Relaxed structures from a DFT study of Hf on C's site in SiC (P63mc)

They can include metastable forms and reference structures, such as a clean host or a free molecule. Learned potentials proposed many of the starting structures, and made any amorphous part.

A periodic cell (C47HfSi48, charge -2), relaxed in r2SCAN with forces of up to 0.29 eV/Å left:
96
Lattice="0 0 10.0772 9.2335 5.3309 0 0 10.6619 0" pbc="T T T"
Si 3.091 5.328 0.004
Si 7.697 7.989 0.005
Si 3.075 10.65 0.002
Si 0.003 10.654 0.004
Si 9.229 10.652 0.003
Si 4.629 13.327 0.004
C 1.541 2.657 1.859
C 3.071 5.319 1.887
C 6.157 5.322 1.857
C 1.525 7.968 1.868
C 4.594 7.989 1.866
C 7.683 7.979 1.882
C 3.061 10.647 1.884
C 6.132 10.649 1.868
C 9.22 10.64 1.884
C 4.612 13.314 1.887
C 7.685 13.297 1.867
C 9.221 15.976 1.882
Si 3.049 1.768 2.514
Si 1.524 4.407 2.514
Si 4.622 4.437 2.503
Si 3.061 7.087 2.516
Si 6.134 7.101 2.486
Si 1.52 9.739 2.503
Si 4.593 9.761 2.516
Si 7.664 9.76 2.504
Si 6.137 12.42 2.516
Si 9.22 12.41 2.517
Si 7.686 15.075 2.486
Si 0.003 1.769 2.667
C 1.485 4.464 4.392
C 4.667 4.463 4.37
C 3.052 7.064 4.404
C 6.014 7.093 4.363
C 1.57 9.619 4.381
C 4.566 9.754 4.407
C 7.583 9.863 4.382
C 3.077 12.368 4.392
C 6.113 12.424 4.404
C 9.201 12.391 4.408
C 7.618 14.974 4.363
Si 6.183 5.337 5.008
Si 1.527 7.902 5.031
Si 4.545 7.987 5.024
Si 7.429 8.093 4.957
Si 3.015 10.631 5.039
Si 9.183 10.608 5.039
Si 6.076 10.684 5.031
Si 7.659 13.255 5.024
Si 9.192 15.699 4.956
Si 4.633 2.706 5.067
Si 3.128 5.311 5.068
Hf 0.36 1.975 5.307
Si 2.375 3.139 5.368
C 0.005 5.344 6.929
C 6.173 5.331 6.901
C 1.551 7.983 6.918
C 4.634 8.004 6.913
C 7.71 8.006 6.91
C 3.099 10.645 6.928
C 0.024 10.656 6.909
C 6.158 10.665 6.918
C 7.718 13.324 6.913
C 3.11 5.388 6.967
C 4.69 13.314 6.967
C 1.607 2.696 7.104
Si 7.709 6.218 7.511
Si 0.025 8.892 7.526
Si 3.091 8.872 7.548
Si 6.183 8.887 7.526
Si 7.697 11.554 7.548
Si 0.012 3.59 7.577
Si 3.174 3.6 7.583
Si 1.554 6.226 7.56
Si 4.645 6.244 7.557
Si 1.584 11.528 7.577
Si 4.639 11.546 7.559
Si 6.2 14.213 7.557
C 4.636 6.222 9.45
C 7.713 6.221 9.425
C 0.006 8.875 9.431
C 3.075 8.873 9.442
C 6.158 8.881 9.431
C 7.691 11.54 9.442
C 6.176 14.217 9.45
C 3.114 3.565 9.475
C 1.539 6.204 9.453
C 9.232 8.885 9.464
C 1.546 11.535 9.463
C 4.612 11.544 9.453
Si 1.554 2.665 10.069
Si 6.177 5.334 10.058
Si 1.534 7.98 10.064
Si 4.619 7.997 10.062
Si 6.147 10.652 10.064
Si 7.704 13.315 10.063

A periodic cell (C91HfSi92, charge -2), relaxed in r2SCAN with forces of up to 0.35 eV/Å left:
184
Lattice="1.5389 7.9964 10.0772 10.7724 7.9964 0 -9.2335 10.6619 0" pbc="T T T"
Si -1.546 2.659 0.024
Si 1.531 2.661 0.011
Si -3.085 5.329 0.002
Si -0.008 5.319 0.009
Si 3.071 5.321 0.01
Si -4.615 8.002 0.011
Si -1.541 7.991 0.002
Si 1.53 7.985 0.008
Si 4.609 7.989 0.007
Si 7.688 7.994 0
Si -6.16 10.667 0.008
Si 3.072 10.651 0.014
Si 6.144 10.66 0.001
Si -4.621 13.329 0.001
Si 4.621 13.328 0.012
Si -0.005 15.99 0.006
Si 3.082 15.993 0.009
Si 1.532 18.658 0.026
C 1.538 2.668 1.873
C -0.015 5.322 1.89
C 3.071 5.326 1.895
C -4.629 7.996 1.897
C -1.551 7.989 1.892
C 1.526 7.986 1.898
C 4.607 7.989 1.894
C 7.681 7.988 1.883
C 3.062 10.65 1.899
C -6.171 10.661 1.891
C -3.092 10.655 1.889
C -0.017 10.651 1.89
C 6.131 10.657 1.881
C 9.21 10.66 1.898
C -4.622 13.323 1.889
C -1.55 13.312 1.886
C 1.53 13.314 1.885
C 4.609 13.314 1.896
C 7.67 13.331 1.88
C -3.076 15.99 1.875
C -0.009 15.971 1.886
C 3.073 15.975 1.887
C 1.524 18.643 1.901
Si -1.568 4.447 2.515
Si 1.524 4.422 2.523
Si -3.095 7.108 2.526
Si -0.014 7.094 2.534
Si 3.069 7.098 2.534
Si 6.149 7.099 2.523
Si -4.639 9.775 2.531
Si -1.556 9.767 2.524
Si 1.521 9.763 2.526
Si 4.598 9.765 2.526
Si 7.669 9.77 2.504
Si -6.181 12.442 2.521
Si -3.09 12.431 2.529
Si -0.01 12.428 2.518
Si 3.065 12.429 2.523
Si 6.143 12.431 2.522
Si -4.611 15.105 2.514
Si -1.548 15.087 2.519
Si 1.533 15.088 2.518
Si 4.608 15.09 2.526
Si -0.014 17.747 2.506
Si 3.066 17.747 2.518
Si 1.535 20.434 2.666
C 1.49 4.493 4.396
C -0.023 7.101 4.427
C 3.075 7.114 4.425
C -4.649 9.771 4.424
C -1.564 9.768 4.417
C 1.507 9.761 4.42
C 4.563 9.769 4.416
C 7.553 9.757 4.381
C -6.136 12.38 4.396
C -3.078 12.421 4.419
C -0.009 12.418 4.415
C 3.059 12.42 4.418
C 6.129 12.429 4.416
C 9.128 12.549 4.389
C -4.566 15.131 4.383
C -1.556 15.056 4.415
C 1.529 15.065 4.415
C 4.625 15.054 4.418
C 7.659 15.138 4.419
C -0.085 17.647 4.382
C 3.116 17.627 4.394
C -3.083 17.77 4.417
Si -1.558 7.996 5.043
Si 1.522 7.981 5.044
Si 4.61 7.997 5.041
Si -0.024 10.648 5.042
Si 3.041 10.648 5.044
Si -3.106 10.653 5.043
Si 6.087 10.656 5.038
Si 8.977 10.776 4.966
Si -1.549 13.298 5.042
Si 1.525 13.302 5.041
Si 4.603 13.301 5.043
Si 7.634 13.375 5.04
Si -0.027 15.924 5.038
Si 3.088 15.916 5.042
Si -3.062 15.995 5.036
Si 6.13 16 5.044
Si 1.502 18.38 4.972
Si -1.536 18.66 5.026
Si -0.045 5.302 5.051
Si -4.593 13.36 5.078
Si -6.114 15.994 5.082
Si 4.562 18.641 5.053
Hf 1.913 20.65 5.31
Si -6.864 13.812 5.365
C 1.53 8.007 6.932
C -3.079 10.651 6.932
C -0.01 10.658 6.931
C 3.068 10.659 6.933
C 6.15 10.667 6.925
C -1.522 13.321 6.931
C 1.54 13.315 6.931
C 4.61 13.317 6.932
C 7.681 13.341 6.93
C 10.769 13.353 6.942
C -3.068 15.998 6.933
C 0.005 15.981 6.928
C 3.081 15.969 6.933
C 6.144 15.985 6.934
C 9.221 15.997 6.932
C 4.631 18.642 6.945
C -4.605 18.676 6.93
C -1.532 18.661 6.912
C 1.555 18.652 6.928
C 0.007 21.34 6.924
C -4.546 13.311 6.977
C -6.133 16.065 6.981
C 3.135 21.356 7.118
Si 7.708 11.555 7.54
Si 1.549 16.887 7.543
Si 0.004 19.549 7.524
Si -0.009 8.884 7.564
Si 3.075 8.883 7.564
Si -1.545 11.547 7.564
Si 1.529 11.542 7.567
Si 4.613 11.546 7.563
Si -3.046 14.216 7.576
Si 0.009 14.208 7.562
Si 3.075 14.201 7.568
Si 6.144 14.212 7.566
Si 9.225 14.224 7.561
Si -7.692 16.903 7.576
Si -4.598 16.913 7.578
Si -1.527 16.883 7.554
Si 4.613 16.869 7.568
Si 7.683 16.876 7.56
Si 3.114 19.531 7.59
Si 6.169 19.54 7.573
Si -3.068 19.558 7.552
Si 1.545 22.253 7.583
Si 4.699 22.26 7.581
C 4.612 11.548 9.449
C 0.002 19.546 9.44
C -1.544 22.213 9.445
C 3.071 8.881 9.456
C -1.548 11.547 9.455
C 1.528 11.543 9.457
C -3.072 14.224 9.465
C -0.003 14.21 9.455
C 3.071 14.204 9.461
C 6.146 14.211 9.459
C 9.228 14.216 9.452
C -4.607 16.89 9.468
C -1.536 16.882 9.453
C 1.537 16.87 9.451
C 4.609 16.87 9.464
C 7.684 16.877 9.455
C 10.765 16.879 9.459
C -3.077 19.548 9.45
C 3.079 19.532 9.479
C 6.146 19.542 9.465
C 1.53 22.216 9.473
C 4.643 22.224 9.483
C 3.073 24.876 9.466
Si 7.693 13.325 10.071
Si 1.533 18.649 10.075
Si -1.538 18.66 10.074
Si -0.006 21.321 10.073
Si 3.086 21.326 10.067

A periodic cell (C47HfSi48, charge -1, atomic moments summing to 0.5 μB), relaxed in r2SCAN with forces of up to 0.28 eV/Å left:
96
Lattice="0 0 10.0772 9.2335 5.3309 0 0 10.6619 0" pbc="T T T"
Si 3.091 5.325 0
Si 7.695 7.99 0.007
Si 3.08 10.649 0.002
Si 0.003 10.651 0.008
Si 9.232 10.656 0.002
Si 4.627 13.328 0
C 1.544 2.659 1.868
C 3.075 5.32 1.883
C 6.158 5.323 1.859
C 1.531 7.969 1.869
C 4.598 7.99 1.868
C 7.679 7.987 1.886
C 3.066 10.648 1.883
C 9.224 10.645 1.883
C 6.136 10.654 1.869
C 4.615 13.316 1.883
C 7.688 13.301 1.868
C 9.225 15.971 1.887
Si 3.058 1.769 2.507
Si 1.53 4.416 2.507
Si 4.622 4.436 2.5
Si 3.067 7.088 2.516
Si 6.134 7.099 2.486
Si 1.53 9.739 2.499
Si 4.601 9.761 2.511
Si 7.668 9.769 2.5
Si 6.141 12.425 2.516
Si 9.223 12.417 2.512
Si 7.684 15.076 2.487
Si 0.002 1.77 2.645
C 1.494 4.487 4.39
C 4.655 4.456 4.373
C 3.059 7.068 4.405
C 6.02 7.083 4.368
C 1.588 9.631 4.383
C 4.586 9.753 4.406
C 7.602 9.874 4.383
C 3.102 12.365 4.39
C 6.119 12.429 4.405
C 9.209 12.41 4.407
C 7.614 14.986 4.369
Si 6.167 5.328 5.014
Si 1.54 7.909 5.031
Si 4.548 7.984 5.025
Si 7.386 8.136 4.972
Si 3.045 10.624 5.035
Si 9.192 10.639 5.035
Si 6.087 10.693 5.031
Si 7.658 13.26 5.025
Si 9.208 15.645 4.974
Si 4.628 2.697 5.061
Si 3.118 5.311 5.061
Hf 0.292 1.928 5.331
Si 2.33 3.113 5.342
C 0.006 5.34 6.924
C 6.168 5.328 6.905
C 1.552 7.982 6.918
C 4.629 8.003 6.913
C 7.709 8.004 6.91
C 3.096 10.648 6.923
C 0.022 10.654 6.913
C 6.158 10.665 6.917
C 7.714 13.32 6.913
C 3.106 5.384 6.958
C 4.684 13.311 6.958
C 1.593 2.687 7.068
Si 7.699 6.212 7.529
Si 0.02 8.879 7.534
Si 6.171 8.889 7.532
Si 0.011 3.594 7.59
Si 3.163 3.594 7.56
Si 1.556 6.224 7.563
Si 4.638 6.242 7.558
Si 3.089 8.871 7.552
Si 1.588 11.525 7.59
Si 4.638 11.548 7.563
Si 7.696 11.552 7.552
Si 6.194 14.209 7.559
C 4.634 6.221 9.448
C 7.712 6.22 9.432
C 0.007 8.874 9.435
C 3.078 8.875 9.442
C 6.158 8.882 9.434
C 7.694 11.541 9.442
C 6.174 14.216 9.448
C 0.001 3.551 9.466
C 3.111 3.563 9.459
C 1.541 6.205 9.452
C 1.545 11.538 9.467
C 4.613 11.545 9.452
Si 1.558 2.667 10.075
Si 6.172 5.331 10.059
Si 1.538 7.98 10.066
Si 4.619 7.995 10.064
Si 6.149 10.655 10.065
Si 7.702 13.316 10.065

A periodic cell (C91HfSi92, charge -1, atomic moments summing to 0.5 μB), relaxed in r2SCAN:
184
Lattice="1.5389 7.9964 10.0772 10.7724 7.9964 0 -9.2335 10.6619 0" pbc="T T T"
Si -1.542 2.661 0.021
Si 1.535 2.663 0.01
Si -3.081 5.33 0
Si -0.003 5.322 0.005
Si 3.075 5.324 0.007
Si -4.613 8.002 0.007
Si 1.535 7.989 0.004
Si 4.613 7.992 0.003
Si -6.157 10.668 0.004
Si 3.078 10.655 0.01
Si 4.624 13.329 0.005
Si 0 15.993 0.003
Si 3.084 15.995 0.004
Si 1.536 18.66 0.023
C 1.539 2.668 1.876
C -0.009 5.327 1.89
C 3.073 5.327 1.893
C -4.625 7.999 1.892
C -1.546 7.992 1.889
C 1.532 7.99 1.893
C 4.61 7.991 1.89
C 7.684 7.988 1.881
C -6.164 10.663 1.889
C -3.086 10.659 1.885
C -0.012 10.654 1.885
C 3.065 10.654 1.893
C 6.135 10.658 1.878
C 9.214 10.661 1.899
C -4.619 13.325 1.888
C -1.546 13.315 1.881
C 1.534 13.317 1.883
C 4.612 13.316 1.89
C 7.677 13.333 1.88
C -3.074 15.99 1.873
C -0.007 15.973 1.882
C 3.077 15.977 1.884
C 1.529 18.644 1.901
Si -1.562 4.45 2.508
Si 1.528 4.424 2.517
Si -3.091 7.112 2.52
Si -0.008 7.101 2.526
Si 3.073 7.102 2.528
Si 6.149 7.1 2.519
Si -4.63 9.775 2.524
Si -1.55 9.769 2.52
Si 1.526 9.766 2.522
Si 4.601 9.768 2.521
Si 7.671 9.77 2.497
Si -6.177 12.444 2.515
Si -3.084 12.434 2.524
Si -0.006 12.43 2.515
Si 3.071 12.431 2.519
Si 6.147 12.432 2.516
Si -4.61 15.107 2.511
Si -1.546 15.088 2.515
Si 1.536 15.091 2.514
Si 4.614 15.091 2.519
Si -0.013 17.748 2.5
Si 3.073 17.749 2.509
Si 1.539 20.436 2.656
C 1.493 4.493 4.4
C -0.015 7.11 4.42
C 3.078 7.118 4.419
C -4.635 9.773 4.418
C -1.555 9.771 4.414
C 1.513 9.766 4.416
C 4.565 9.772 4.413
C 7.553 9.752 4.378
C -6.136 12.383 4.399
C -3.073 12.424 4.415
C -0.005 12.422 4.411
C 3.065 12.425 4.414
C 6.136 12.43 4.412
C 9.143 12.561 4.388
C -4.574 15.128 4.385
C -1.556 15.057 4.411
C 1.533 15.071 4.412
C 4.63 15.057 4.413
C 7.664 15.142 4.413
C -0.088 17.649 4.381
C 3.135 17.632 4.39
C -3.085 17.768 4.413
Si -0.038 5.33 5.046
Si -1.553 8.001 5.04
Si 1.53 7.99 5.042
Si 4.611 8 5.038
Si -3.094 10.656 5.04
Si -0.017 10.652 5.04
Si 3.045 10.653 5.041
Si 6.084 10.657 5.035
Si 8.929 10.814 4.972
Si -1.544 13.3 5.039
Si 1.529 13.304 5.038
Si 4.608 13.302 5.039
Si 7.637 13.383 5.038
Si -0.028 15.922 5.035
Si 3.097 15.915 5.039
Si -3.064 15.993 5.034
Si 6.135 16.001 5.04
Si 1.514 18.32 4.977
Si 4.589 18.634 5.047
Si -1.545 18.654 5.026
Si -4.587 13.354 5.072
Si -6.116 16.004 5.075
Hf 1.842 20.61 5.32
Si -6.88 13.802 5.351
C 1.534 8.008 6.929
C -3.074 10.652 6.929
C -0.005 10.661 6.929
C 3.072 10.661 6.93
C 6.152 10.667 6.923
C -1.519 13.324 6.929
C 1.545 13.318 6.928
C 4.614 13.32 6.928
C 7.684 13.343 6.927
C 10.775 13.349 6.935
C -3.066 15.998 6.929
C 0.005 15.983 6.925
C 3.085 15.972 6.929
C 6.15 15.989 6.93
C 9.229 15.997 6.929
C 4.632 18.648 6.937
C -4.604 18.677 6.927
C -1.532 18.661 6.912
C 1.557 18.654 6.918
C 0.009 21.34 6.915
C -4.545 13.313 6.969
C -6.129 16.063 6.972
C 3.132 21.355 7.075
Si 7.701 11.559 7.539
Si 1.549 16.879 7.541
Si -0.002 19.544 7.534
Si -0.003 8.889 7.563
Si 3.078 8.885 7.563
Si -1.54 11.549 7.562
Si 1.535 11.545 7.565
Si 4.614 11.548 7.562
Si -3.042 14.217 7.573
Si 0.013 14.209 7.562
Si 3.079 14.203 7.567
Si 6.147 14.215 7.564
Si 9.227 14.226 7.558
Si -7.684 16.905 7.573
Si -4.595 16.913 7.575
Si -1.528 16.882 7.554
Si 4.617 16.87 7.564
Si 7.69 16.877 7.558
Si 3.121 19.529 7.594
Si 6.176 19.544 7.569
Si -3.07 19.558 7.553
Si 1.546 22.259 7.59
Si 4.7 22.26 7.569
C 4.616 11.55 9.448
C 9.233 14.215 9.448
C 1.54 16.874 9.445
C -3.074 19.55 9.449
C 0.005 19.547 9.437
C -1.54 22.214 9.441
C 3.074 8.883 9.456
C -1.544 11.549 9.453
C 1.533 11.544 9.457
C -3.069 14.225 9.461
C 0.001 14.212 9.455
C 3.075 14.208 9.46
C 6.15 14.214 9.456
C -4.605 16.891 9.465
C -1.534 16.884 9.451
C 4.613 16.876 9.458
C 7.689 16.879 9.453
C 10.769 16.88 9.458
C 3.08 19.539 9.472
C 6.15 19.543 9.459
C 1.536 22.214 9.467
C 4.643 22.224 9.471
C 3.076 24.878 9.461
Si 7.696 13.327 10.069
Si 0.001 15.989 10.076
Si 9.23 15.991 10.074
Si -1.537 18.66 10.072
Si 1.536 18.65 10.073
Si 7.688 18.658 10.074
Si -3.079 21.326 10.076
Si -0.004 21.322 10.071
Si 3.093 21.33 10.07

A periodic cell (C47HfSi48, charge +1, atomic moments summing to 0.5 μB), relaxed in r2SCAN with forces of up to 0.34 eV/Å left:
96
Lattice="0 0 10.0772 9.2335 5.3309 0 0 10.6619 0" pbc="T T T"
Si 1.55 2.662 0.027
Si 7.699 7.994 0.028
Si 0.008 10.653 0.029
C 1.549 2.662 1.92
C 0.007 5.33 1.877
C 3.095 5.333 1.867
C 6.16 5.324 1.877
C 1.547 7.979 1.868
C 4.614 7.996 1.868
C 7.7 7.993 1.921
C 0.008 10.654 1.922
C 3.089 10.655 1.877
C 6.153 10.663 1.868
C 4.635 13.328 1.867
C 7.701 13.311 1.868
Si 4.622 4.436 2.503
Si 1.557 4.458 2.485
Si 0.006 7.104 2.504
Si 3.084 7.103 2.502
Si 6.14 7.102 2.487
Si 1.558 9.748 2.487
Si 4.624 9.767 2.504
Si 7.69 9.788 2.487
Si 3.108 12.433 2.485
Si 6.162 12.433 2.502
Si 7.689 15.079 2.487
Si 0.007 1.773 2.709
C 4.624 4.438 4.403
C 1.592 4.573 4.372
C 0.006 7.104 4.405
C 3.083 7.104 4.395
C 6.02 7.074 4.372
C 1.641 9.66 4.372
C 4.623 9.768 4.405
C 7.655 9.907 4.372
C 3.226 12.406 4.372
C 6.163 12.433 4.395
C 7.607 14.992 4.372
Si 1.946 2.892 4.949
Si 0.007 5.339 5.03
Si 6.151 5.319 5.029
Si 3.13 5.379 5.035
Si 1.568 7.929 5.037
Si 4.559 8.004 5.036
Si 7.295 8.226 4.96
Si 0.007 10.195 4.958
Si 3.095 10.651 5.031
Si 6.119 10.707 5.036
Si 4.692 13.335 5.036
Si 7.68 13.261 5.036
Hf 0.009 1.765 5.623
C 1.59 2.685 6.93
C 0.007 5.337 6.918
C 3.094 5.336 6.921
C 6.151 5.319 6.918
C 1.552 7.976 6.923
C 4.609 7.993 6.922
C 7.656 8.012 6.934
C 0.003 10.603 6.937
C 3.095 10.65 6.918
C 6.153 10.669 6.922
C 4.638 13.324 6.921
C 7.696 13.308 6.922
Si 0.009 3.611 7.604
Si 3.119 3.568 7.558
Si 1.557 6.214 7.558
Si 4.62 6.224 7.558
Si 7.646 6.181 7.608
Si 0.007 8.84 7.559
Si 3.081 8.87 7.558
Si 6.131 8.898 7.557
Si 1.601 11.514 7.604
Si 7.691 11.545 7.558
Si 4.63 11.554 7.558
Si 6.169 14.202 7.559
C 1.549 6.208 9.443
C 4.63 6.219 9.443
C 3.081 8.882 9.444
C 4.621 11.55 9.443
C 7.702 11.54 9.443
C 6.17 14.213 9.444
C 0.009 3.547 9.47
C 3.09 3.551 9.451
C 7.706 6.216 9.472
C 0.009 8.875 9.452
C 6.16 8.883 9.451
C 1.546 11.547 9.47
Si 0.008 5.335 10.075
Si 3.092 5.329 10.066
Si 6.155 5.321 10.075
Si 1.546 7.984 10.066
Si 4.62 7.996 10.067
Si 3.094 10.652 10.075
Si 6.157 10.659 10.066
Si 4.63 13.326 10.066
Si 7.703 13.315 10.067

A periodic cell (C47HfSi48, charge +4), relaxed in HSE06 with forces of up to 0.24 eV/Å left:
96
Lattice="0 0 10.0772 9.2335 5.3309 0 0 10.6619 0" pbc="T T T"
Si 1.562 7.994 0.014
Si 6.167 10.679 0.014
C 1.777 2.801 1.732
C 0.02 0.038 1.88
C 0.027 5.325 1.891
C 3.129 5.37 1.881
C 6.199 5.353 1.926
C 1.546 8.012 1.904
C 7.739 7.992 1.879
C 4.567 8.055 1.871
C 3.088 10.686 1.89
C 6.175 10.656 1.904
C 4.678 13.349 1.881
C 7.722 13.25 1.871
Si 0.312 1.959 2.133
Si 6.049 7.183 2.367
Si 7.706 14.969 2.368
Si 4.629 4.447 2.529
Si 1.596 4.503 2.497
Si 0.038 7.088 2.529
Si 3.071 7.124 2.524
Si 1.567 9.784 2.524
Si 4.62 9.814 2.528
Si 7.719 9.79 2.524
Si 6.167 12.421 2.524
Si 3.16 12.455 2.496
Hf 8.052 6.42 3.657
C 3.055 1.774 4.385
C 1.528 4.423 4.385
C 4.611 4.437 4.415
C 0.01 7.106 4.419
C 3.088 7.1 4.413
C 1.576 9.766 4.428
C 4.621 9.78 4.418
C 7.708 9.807 4.428
C 6.154 12.446 4.413
C 6.157 7.133 4.452
C 7.717 15.086 4.451
Si 1.492 2.638 4.975
Si 4.6 2.66 5.043
Si 3.068 5.317 5.043
Si 0.029 5.34 5.056
Si 6.081 5.285 5.129
Si 1.553 7.951 5.065
Si 4.573 8.026 5.072
Si 3.101 10.679 5.056
Si 6.124 10.695 5.065
Si 7.7 13.271 5.072
Si 7.479 8.246 5.318
Si 0.107 10.345 5.319
C 1.508 2.645 6.878
C 0.012 5.332 6.931
C 3.08 5.338 6.913
C 1.541 7.994 6.94
C 4.616 8.001 6.946
C 3.087 10.668 6.931
C 6.156 10.661 6.939
C 4.626 13.322 6.913
C 7.7 13.321 6.947
C 6.155 5.328 6.966
C 7.675 8.018 7.068
C 0.011 10.629 7.07
Si 3.094 3.56 7.502
Si 0.027 3.576 7.58
Si 1.551 6.215 7.571
Si 4.606 6.224 7.577
Si 7.683 6.21 7.603
Si 0.009 8.823 7.635
Si 3.072 8.894 7.568
Si 6.11 8.919 7.634
Si 7.702 11.536 7.568
Si 1.574 11.558 7.579
Si 4.621 11.559 7.571
Si 6.156 14.2 7.577
C 3.144 3.59 9.377
C 1.568 0.911 9.457
C 0.036 3.564 9.457
C 1.561 6.226 9.461
C 4.64 6.24 9.467
C 7.709 6.226 9.474
C 0.018 8.872 9.498
C 3.078 8.903 9.454
C 6.156 8.903 9.497
C 7.712 11.537 9.454
C 4.636 11.562 9.461
C 6.187 14.222 9.467
Si 1.634 2.718 9.957
Si 7.713 8.011 10.036
Si 0.024 10.667 10.037
Si 0.024 5.34 10.075
Si 3.103 5.345 10.061
Si 6.172 5.338 10.061
Si 4.604 8.021 10.054
Si 3.099 10.675 10.075
Si 4.643 13.339 10.062
Si 7.711 13.3 10.055

A periodic cell (C47HfSi48, charge -2, net moment 2 μB), relaxed in HSE06 with forces of up to 0.12 eV/Å left:
96
Lattice="0 0 10.0772 9.2335 5.3309 0 0 10.6619 0" pbc="T T T"
Si 0.015 0.057 0.014
Si 0.012 5.336 0.007
Si 1.551 7.995 0.026
Si 4.617 8.01 0.01
Si 7.753 7.978 0.014
Si 3.09 10.666 0.007
Si 6.162 10.67 0.026
Si 7.709 13.318 0.01
Si 0.173 1.875 1.747
C 1.747 2.782 1.767
C 0.008 5.328 1.897
C 6.143 5.321 1.872
C 3.099 5.354 1.882
C 1.559 7.985 1.908
C 4.595 8.017 1.891
C 7.651 8.04 1.915
C 0.019 10.6 1.916
C 3.082 10.665 1.896
C 6.159 10.682 1.908
C 4.649 13.33 1.882
C 7.705 13.295 1.891
Si 4.615 4.439 2.51
Si 1.567 4.462 2.52
Si 0.02 7.104 2.532
Si 3.088 7.107 2.535
Si 6.109 7.12 2.494
Si 4.626 9.789 2.532
Si 3.111 12.449 2.52
Si 6.162 12.445 2.535
Si 7.685 15.056 2.494
Si 1.556 9.754 2.555
Si 7.688 9.794 2.555
Hf 8.371 6.611 3.81
C 3.061 1.775 4.4
C 1.532 4.426 4.401
C 4.63 4.448 4.404
C 0.025 7.119 4.422
C 3.122 7.075 4.427
C 6.159 7.131 4.423
C 1.656 9.659 4.442
C 4.641 9.787 4.422
C 7.656 9.928 4.443
C 6.151 12.49 4.427
C 7.721 15.093 4.423
Si 1.31 2.532 4.897
Si 4.592 2.675 5.024
Si 0.026 5.35 5.033
Si 3.077 5.302 5.024
Si 3.109 10.671 5.033
Si 6.164 5.333 5.063
Si 1.591 7.936 5.059
Si 4.647 8.008 5.053
Si 6.132 10.734 5.059
Si 7.722 13.344 5.053
Si 7.569 8.271 5.274
Si 0.177 10.415 5.271
C 1.501 2.642 6.88
C 4.618 2.666 6.909
C 0.009 5.338 6.922
C 3.081 5.328 6.91
C 6.163 5.332 6.931
C 1.55 7.976 6.949
C 4.614 8.002 6.944
C 3.091 10.663 6.922
C 6.146 10.678 6.949
C 7.701 13.319 6.945
C 7.648 8.055 7.09
C 0.03 10.59 7.088
Si 3.066 3.545 7.497
Si 0.016 3.568 7.57
Si 1.551 6.208 7.568
Si 4.617 6.222 7.557
Si 7.706 6.224 7.558
Si 0.013 8.832 7.638
Si 3.078 8.887 7.568
Si 6.117 8.919 7.638
Si 7.699 11.545 7.568
Si 1.562 11.553 7.569
Si 4.615 11.563 7.568
Si 6.16 14.211 7.557
C 0.032 3.596 9.437
C 3.131 3.582 9.376
C 7.676 6.206 9.442
C 1.593 11.554 9.437
C 1.555 6.221 9.463
C 4.625 6.236 9.45
C 0.015 8.863 9.506
C 3.08 8.892 9.462
C 6.146 8.905 9.506
C 7.704 11.545 9.462
C 4.629 11.559 9.463
C 6.177 14.211 9.45
Si 1.594 2.695 9.996
Si 4.628 2.676 10.067
Si 3.095 5.332 10.067
Si 6.154 5.327 10.064

A periodic cell (C47HfSi48, charge -2), relaxed in HSE06 with forces of up to 0.17 eV/Å left:
96
Lattice="0 0 10.0772 9.2335 5.3309 0 0 10.6619 0" pbc="T T T"
Si 0.027 0.062 0.017
Si 0.017 5.339 0.009
Si 6.189 5.348 0.011
Si 1.555 7.993 0.029
Si 4.613 8.014 0
Si 7.764 7.986 0.016
Si 3.095 10.669 0.009
Si 6.162 10.674 0.029
Si 7.71 13.312 0
Si 0.16 1.867 1.723
C 1.737 2.776 1.772
C 4.65 2.69 1.885
C 0.007 5.322 1.9
C 3.119 5.343 1.885
C 6.213 5.361 1.93
C 1.56 7.97 1.911
C 4.562 8.027 1.871
C 7.626 8.083 1.921
C 0.044 10.555 1.921
C 3.076 10.668 1.899
C 6.145 10.69 1.91
C 7.698 13.26 1.871
Si 3.107 1.795 2.517
Si 1.572 4.455 2.517
Si 4.646 4.457 2.539
Si 0.018 7.095 2.533
Si 3.082 7.098 2.53
Si 6.061 7.202 2.507
Si 4.617 9.792 2.533
Si 6.151 12.444 2.53
Si 7.733 14.973 2.507
Si 1.559 9.734 2.574
Si 7.672 9.808 2.574
Hf 8.279 6.557 3.694
C 3.056 1.775 4.397
C 1.53 4.421 4.397
C 4.639 4.453 4.423
C 0.021 7.106 4.424
C 3.105 7.076 4.423
C 6.123 7.151 4.415
C 4.628 9.79 4.424
C 6.144 12.475 4.424
C 7.719 15.051 4.415
C 1.622 9.678 4.463
C 7.656 9.89 4.463
Si 1.301 2.527 4.878
Si 4.591 2.676 5.027
Si 0.021 5.338 5.037
Si 3.076 5.301 5.027
Si 3.096 10.673 5.036
Si 6.194 5.351 5.066
Si 1.578 7.943 5.061
Si 4.624 8.011 5.052
Si 6.131 10.718 5.061
Si 7.713 13.323 5.053
Si 0.133 10.511 5.25
Si 7.633 8.184 5.251
C 1.499 2.64 6.872
C 4.622 2.672 6.914
C 0.012 5.338 6.923
C 3.088 5.329 6.914
C 6.173 5.339 6.934
C 1.551 7.971 6.95
C 4.615 8.006 6.949
C 3.092 10.666 6.923
C 6.142 10.682 6.95
C 7.705 13.318 6.95
C 7.649 8.063 7.079
C 0.037 10.587 7.078
Si 3.066 3.545 7.499
Si 7.717 6.23 7.542
Si 0.015 3.572 7.566
Si 6.164 3.56 7.561
Si 1.554 6.205 7.568
Si 4.629 6.22 7.561
Si 0.021 8.833 7.637
Si 3.073 8.894 7.566
Si 6.122 8.925 7.637
Si 7.702 11.538 7.567
Si 1.564 11.55 7.566
Si 4.614 11.566 7.568
C 0.039 3.603 9.431
C 3.129 3.581 9.384
C 7.695 6.217 9.437
C 1.602 11.556 9.432
C 1.562 6.221 9.465
C 4.642 6.232 9.464
C 0.019 8.868 9.506
C 3.078 8.896 9.457
C 6.151 8.906 9.507
C 7.706 11.542 9.457
C 4.632 11.566 9.465
C 6.182 14.227 9.464
Si 1.592 2.694 9.997
Si 4.634 2.682 10.071
Si 3.103 5.334 10.071
